{"formula": "SnZnTe2", "case": "ultrathin sheet", "xc": "GGA-PBEsol", "remark": "doubtful", "electron affinity [eV]": 4.65}
{"formula": "bismuth indate (010) surface", "sg": "Pna21, orthorhombic", "case": "film thickness 8.4 Å", "xc": "r2SCAN meta-GGA", "electron affinity [eV]": 2.92}
{"formula": "magnesium bismuthide (0001) surface", "sg": "R-3c, rhombohedral", "case": "film thickness 11.5 Å", "xc": "GGA-PBEsol", "electron affinity [eV]": 4.58}
{"formula": "Hf2Zr2SnS10", "sg": "C2/m, monoclinic", "case": "ultrathin sheet, 1-layer slab", "xc": "r2SCAN+D3(BJ)", "electron affinity [eV]": 5.48}
{"formula": "Cd2ZnSSe2 (11-20) surface", "sg": "P3m1, trigonal", "case": "film thickness 4.1 Å", "xc": "r2SCAN meta-GGA", "electron affinity [eV]": 3.59}
{"formula": "K5AuCl4 (100) surface", "sg": "C2/m, monoclinic", "case": "film thickness 12.9 Å", "xc": "r2SCAN meta-GGA", "electron affinity [eV]": 0.61}
{"formula": "TeSe2", "case": "ultrathin sheet", "xc": "HISS", "electron affinity [eV]": 3.55}
{"formula": "NiO2", "case": "S substituting for O in a sheet, 1 in 24", "xc": "GGA-PBEsol", "remark": "doubtful", "electron affinity [eV]": 6.42}